Computed values

Mo2W2ReS9Te in Cm
functional: MACE-MPA-0 (machine-learned potential)
remark: doubtful: it includes the strain energy of another functional's geometry
energy of mixing from Mo4ReS9Te and W4ReS9Te in the Cm structure: -0.014 meV/atom